Simulation summary

| formula | system | functional | remark | result |
|---|---|---|---|---|
| interstitial H near the interface of pseudomorphic Ge on Si(001) | Δz = 6.8 Å into Si from interface 1, 2 Si bonded in the +1 state, 1 Si in the -1 state | HISS | one site in one model; one charge is only metastable; the same calculation in HSE06 missed its lab check | thermodynamic transition level ε(0/-1) relative to the Ge valence band maximum -0.11 eV |
| an O vacancy with added 2 H near the interface of HfO2 on Ge(001) | 0.4 Å into the amorphous HfO2 from interface 1, the upper (001) face of Ge against HfO2 | TASK | one site in one model; one charge is only metastable; the passivant doesn't stay bonded at the defect; an unsure charge correction; the same calculation in HSE06 missed its lab check | thermodynamic transition level ε(+3/+2) relative to the Ge valence band maximum -0.77 eV |